DFT results

- CuSn2As3(010) surface (space group Cc, No. 9), 12.4 Å slab: MACE-MPA-0 (machine-learned potential) surface energy 0.4 J/m2
- RbHgF2Br(010) surface (space group P21/m, No. 11), 9.7 Å slab: GGA-PBEsol surface energy 0.1 J/m2
- CaAlSiH(11-20) surface (space group P3m1, No. 156), 6.2 Å slab: r2SCAN+rVV10 surface energy 1.2 J/m2
- Zr2Ge (space group P-62m), (10-10) surface, 6.4 Å film: r²SCAN surface energy 2.0 J/m2
- Sc2Te3(11-20) surface (space group R-3, No. 148), 10.6 Å slab: SevenNet-l3i5 (machine-learned potential) surface energy 0.4 J/m2
- Cd3Zn2SSe4 (space group R3m), (11-20) surface, 8.3 Å film: GGA-PBEsol surface energy 0.3 J/m2
- Sc2Cu2Bi (space group P4/mbm), (101) surface, 10.0 Å film: HSE06 (remark: doubtful: it includes the strain energy of another functional's geometry) surface energy 1.3 J/m2
- AgS2(001) surface (space group Pa-3, No. 205), 12.2 Å slab: vdW-DF-cx surface energy 0.5 J/m2
- TiAl2 (space group Pmmn), (001) surface, 8.4 Å film: GGA-PBEsol surface energy 1.6 J/m2
- NbVO5(010) surface (space group P21/m, No. 11), 9.2 Å slab: MACE-MPA-0 (machine-learned potential) surface energy 0.6 J/m2
- Ti5Co(10-10) surface (space group P63/mmc, No. 194), 9.4 Å slab: WC (remark: doubtful: it includes the strain energy of another functional's geometry) surface energy 2.1 J/m2
- HfPdSb(010) surface (space group Pnma, No. 62), 8.7 Å slab: BLYP (remark: doubtful: it includes the strain energy of another functional's geometry) surface energy 0.6 J/m2
- Be2HgZnSe4(010) surface (space group Cm, No. 8), 5.8 Å slab: CHGNet 0.3.0 (machine-learned potential) surface energy 0.2 J/m2
- Hf4TiN5 (space group I4/m), (110) surface, 10.0 Å film: r²SCAN surface energy 2.4 J/m2
- La6Sn3O2(101) surface (space group I4/mmm, No. 139), 4.8 Å slab: GGA-PBEsol surface energy 0.8 J/m2
- BaMgSnAs2 (space group Cmc21), (100) surface, 6.8 Å film: PET-OMat-S (machine-learned potential) surface energy 0.5 J/m2